crystal; space group; theory; average volume per atom [A^3/atom]
Ag₂CdSnSe₃S; Cm; r²SCAN+rVV10; 26.6
LiZnAsO4; Pnma; DFT (r2SCAN); 10.9
KTlZrF₈; C2/c; hybrid DFT (HSE06); 13.2
Cu6MnTiSb6F42; R-3; DFT (r2SCAN); 14.6
Ta₈Sn₃N₄; P-3; DFT (r2SCAN); 16.1
Zr₁₆Al₄C₁₃S₇; P3m1; DFT (r2SCAN); 14.8
Zr₃Se; P4/nmm; DFT (r2SCAN); 22.1
Rb₂AlO(BO₃); P-6; DFT (r2SCAN); 18.4